DFT results

[DFT (r2SCAN)] InAgAu4 [C2/m]: shortest distance from Ag to its first shell of neighbours = 2.907 Å, longest distance from Ag to its first shell of neighbours = 3.020 Å
[hybrid DFT (HSE06)] Rh2SrGeP [I4mm]: calculated band gap = 0.00 eV
[PBEsol+SOC] CeSH [P6_3/mmc], lattice fixed to that of CeSeH: magnetic moment = 0.32 μB per atom
[hybrid DFT (HSE06)] Hf2N (dihafnium nitride) [Pnnm] (remark: without LO-TO splitting): highest zone-center phonon = 567 cm⁻¹
[DFT (r2SCAN)] CdMgSi2P4 [I-4]: bulk modulus = 82 GPa
[hybrid DFT (HSE06)] Al2GaAg2 [P2/m]: density of states within about 0.2 eV of the Fermi level = 0.310 states/eV per atom
[MACE-MPA-0 (machine-learned potential)] Cu6RhPt [P4/mmm]: bulk modulus = 147 GPa
[rVV10] HfTiSe2Te2 [Pm] (remark: without LO-TO splitting): highest zone-center phonon = 251 cm⁻¹
[DD-PBE0] Sc2Ba2O5 [P4/mmm], at 6 gigapascals: calculated smallest direct gap = 3.643 eV
[DFT (r2SCAN)] Al2Ag4TiHf [P-6m2]: volume = 17.7 Å³ per atom
[SevenNet-l3i5 (machine-learned potential)] SC16 gallium arsenide [Pa-3], uniaxial [001] strain of +2%: lowest optical phonon at the zone centre (negative if imaginary) = 58.99 cm⁻¹
[DFT (r2SCAN)] Cs4ClBr3 [Pm-3m], lattice fixed to that of Fr4ClBr3: mean distance to the nearest neighbour = 3.701 Å, mean distance from the Cs site to its 6 nearest neighbours = 3.701 Å